Relaxed structures from a DFT study of the gas-phase abstraction Cu(P(CH3)3)(acac) + CH3 → Cu(P(CH2)(CH3)2)(acac) + CH4; acac: acetylacetonate

They can include metastable forms and fragments. Learned potentials proposed many of the starting structures.

A free molecule (8 C, 1 Cu, 15 H, 2 O and 1 P atoms, doublet), relaxed in ωB97X-D3(BJ):
27
pbc="F F F"
Cu -0.005 -0.409 -0.118
C -0.369 -2.336 -0.523
H 0.119 -2.599 -1.468
H -0.171 -3.035 0.297
P -1.948 -1.568 -0.617
C -2.954 -2.218 0.752
H -3.112 -3.302 0.643
H -3.926 -1.705 0.786
H -2.428 -2.024 1.698
C -2.827 -2.073 -2.137
H -3.792 -1.551 -2.208
H -2.217 -1.795 -3.009
H -2.99 -3.162 -2.145
C 0.071 3.672 1.004
H 0.885 4.376 1.226
H -0.536 4.065 0.174
H -0.59 3.589 1.88
C 0.572 2.293 0.634
O -0.337 1.442 0.377
C 1.959 2.058 0.599
H 2.615 2.893 0.844
C 2.567 0.828 0.27
C 4.079 0.738 0.275
H 4.562 1.687 0.543
H 4.421 0.422 -0.723
H 4.387 -0.044 0.986
O 1.963 -0.243 -0.037
